Simulation summary

TiW8Si [Cmmm] by r²SCAN -> bulk modulus B 270 GPa
K2Li2Zn3S5 [I-4], (001)-oriented surface, another cut by r²SCAN (remark: may be polar) -> surface energy σ 0.88 J m-2
CsCoGeO4 [Pna21] by r²SCAN+U -> first-stage gravimetric O2 release capacity 1.7 %
CsNaLiSb [P2_1/m] by r²SCAN+rVV10 -> crystal elongation from the Wulff construction 1.1, flatness of the minimum-surface-energy crystal shape 1.11, area fraction of the dominant facet family in the Wulff shape 17 %, surface energy weighted by Wulff facet area fractions 0.33 J m-2, nanoparticle formation energy (size 5 nm) -0.529 eV/atom, particle sphericity from the Wulff construction 0.94
BaIn2SiSe2S4 [P3_1] by HSE06+D3 -> calculated electronic band gap 3.02 eV
SrO [P63/mmc] by HSE -> calculated min. direct gap 4.53 eV; vs experiment: SrO (NaCl structure, Fm-3m): smallest direct gap 5.79 eV (2 K, at X)
BaHfGe2O7 [P2_1/c] by r²SCAN -> shear modulus G 35 GPa, Young's modulus E 88 GPa
YCu2O4 [C2/c] by r²SCAN+U -> shear modulus G 72 GPa, Young's modulus E 191 GPa
RaNiC2 [P4/nmm] by r²SCAN+rVV10 -> crystal density 5.82 g/cm^3, energy relative to competing phases 32 meV per atom, cohesive energy 5.54 eV/atom
Rb2CuTaTe2Se2 [C2/c] by r²SCAN+rVV10 -> shear modulus G 7 GPa, Young's modulus E 18 GPa
CsPtGa4Sn2 [P4/mmm], (001)-oriented surface by r²SCAN+rVV10 -> work function 2.16 eV
Zr3Ir4Si4 [Immm] by DFT-LDA -> crystal density 11.39 g/cm^3, energy relative to competing phases 47 meV per atom, N(E_F) 0.49 per eV per atom
K3PtF [Pm-3m] by r²SCAN -> V/N 26.1 A^3/atom
CdSc2Te4 [Fd-3m] by r²SCAN+rVV10 -> bulk modulus B 51 GPa
Rb2TeO3 [P2_1/c], (100)-oriented surface, against: Si by r²SCAN+rVV10 -> E_vac − E_VBM (semilocal DFT) 4.50 eV, electron affinity χ from a semilocal functional 0.28 eV
KCuS [Pnma] by r²SCAN -> magnetization M 0.00 μB per atom